Simulation summary

Within PBEsol on HSE06 geometries, the manganese-silicon pair ($\mathrm{Mn_{Ga}}$–$\mathrm{Si_{Ga}}$) in wurtzite gallium nitride [P6$_{3}$mc, hexagonal] (charge +1, spin 2, about Cs symmetry, nucleus: Ga with 4 N at 1.94 to 1.98 Å, 3.19 Å from the atom with the most spin) (remark: the isotropic part lacks core polarization) is found to have an A$_{iso}$(⁶⁹Ga) of 14.6 MHz and a Ga-69 dipolar hyperfine constant A$_{dip}$ (A∥ = A$_{iso}$ + 2A_dip) of 0.78 MHz.